Calculated properties

Calculations on the aqueous cleavage of the Mo-O bond of MoO2(OH)-OMoO2OH (a cluster model of MoO3) by NH2OH (by its O) (3 further explicit waters, etchant at 1 mol/L, a path on which the metal first binds the new group) with r2SCAN-D4/SMD//B3LYP-D4 (remark: this method missed its lab check; the change with temperature is unreliable; the metal has fewer neighbors than in many solids, so may react far more easily than its film; the metal may hold too few waters; ωB97M-V's barriers on metals are below measured ones; forms with a further bridge, which can be much lower, were left out) yield a decadic logarithm of the Eyring–Polanyi rate per bond in s⁻¹ at 80 °C with etchant at 1 mol dm⁻³ of 7.5.

With PBE0-D3(BJ)/SMD//B3LYP-D4, we obtain for the aqueous-phase hydrolysis of the Ti-O linkage by H3O⁺ in the Ti(OH)3-OTi(OH)3 cluster representing TiO2 (6 further explicit waters, etchant at 1 mol/L, hydrolysis) (remark: this method missed its lab check; the change with temperature is unreliable; the metal has fewer neighbors than in many solids, so may react far more easily than its film; the metal may hold too few waters; ωB97M-V's barriers on metals are below measured ones; forms with a further bridge, which can be much lower, were left out) a decadic logarithm of the Eyring–Polanyi rate per bond in s⁻¹ at 80 °C with etchant at 1 mol dm⁻³ of 5.4 and a decadic logarithm of the Eyring–Polanyi rate per bond in s⁻¹ at 160 °C with etchant at 1 mol dm⁻³ of 5.1.

With LC-ωPBE-D3(BJ)/SMD//B3LYP-D4, we obtain for aqueous-phase Sc–N bond scission by HF + H3O⁺ in the ScN model cluster Sc(OH)2(H2O)-NHSc(OH)2(H2O) (3 further explicit waters, etchant at 1 mol/L, its parts already together, a path on which the metal first binds the new group) (remark: this method missed its lab check; the change with temperature is unreliable; the metal has fewer neighbors than in many solids, so may react far more easily than its film; the metal may hold too few waters; ωB97M-V's barriers on metals are below measured ones; forms with a further bridge, which can be much lower, were left out) a log10(k_Eyring/s⁻¹) per bond at 80 °C with 1 mol/L pre-associated etchant of 5.5.

Calculations on Ge–Si bond cleavage in Ge(SiH3)(OH)2-SiH3 (a cluster model of SiGe) by HF in aqueous solution (4 further explicit waters, etchant at 1 mol/L, direct path with no adduct) with r2SCAN-D4/SMD//B3LYP-D4 (remark: this method missed its lab check; the change with temperature is unreliable; ωB97M-V's barriers for Ge and SiGe are far above those from measured etch rates) yield a decadic logarithm of the Eyring–Polanyi rate per bond in s⁻¹ at 80 °C with etchant at 1 mol dm⁻³ of -9.4.

With ωB97M-V/C-PCM//B3LYP-D4, we obtain for NH3-assisted hydrolysis of the Si–Ge bond in the SiGe cluster model SiH3-GeH3 in aqueous solution (3 further explicit waters, etchant at 1 mol/L, direct path with no adduct) (remark: this method missed its lab check; the change with temperature is unreliable; ωB97M-V's barriers for Ge and SiGe are far above those from measured etch rates) a decadic logarithm of the Eyring–Polanyi rate per bond in s⁻¹ at 80 °C with etchant at 1 mol dm⁻³ of 1.0.

Calculations on the aqueous cleavage of the Y-O bond of Y(OH)2(H2O)-OSi(OH)3 (a cluster model of a silicate of Y) by H2O2 (keeping its O-O bond) (3 further explicit waters, etchant at 1 mol/L, a path on which the metal first binds the new group) with r2SCAN-D4/SMD//B3LYP-D4 (remark: this method missed its lab check; the change with temperature is unreliable; the metal has fewer neighbors than in many solids, so may react far more easily than its film; the metal may hold too few waters; ωB97M-V's barriers on metals are below measured ones; forms with a further bridge, which can be much lower, were left out) yield a decadic logarithm of the Eyring–Polanyi rate per bond in s⁻¹ at 80 °C with etchant at 1 mol dm⁻³ of 8.2.

With PBE0-D3(BJ)/SMD//B3LYP-D4, we obtain for the aqueous-phase hydrolysis of the Cd-Te linkage by water in the Cd(OH)(H2O)2-TeH cluster representing CdTe (3 further explicit waters, in pure water, hydrolysis) (remark: this method missed its lab check; the change with temperature is unreliable; the metal has fewer neighbors than in many solids, so may react far more easily than its film; the metal may hold too few waters; ωB97M-V's barriers on metals are below measured ones) a log10 of the Eyring rate constant per bond (s⁻¹) in pure water at 80 °C of 3.0 and a log10 of the Eyring rate constant per bond (s⁻¹) in pure water at 160 °C of 3.1.

With r2SCAN-D4/SMD//B3LYP-D4, we obtain for the aqueous cleavage of the Ge-H bond of Ge(GeH3)3-H (a cluster model of germanium) by F⁻ with NH4⁺ (3 further explicit waters, etchant at 1 mol/L, its parts already together, direct path with no adduct) (remark: this method missed its lab check; the change with temperature is unreliable; ωB97M-V's barriers for Ge and SiGe are far above those from measured etch rates) a log10(k_Eyring/s⁻¹) per bond at 80 °C with 1 mol/L pre-associated etchant of -8.4.